crystal & functional & total magnetic moment per atom [μB/atom] \\
\hline
defect chalcopyrite ZnAl$_{2}$Se$_{4}$ & hybrid DFT (HSE06) & 0.0 \\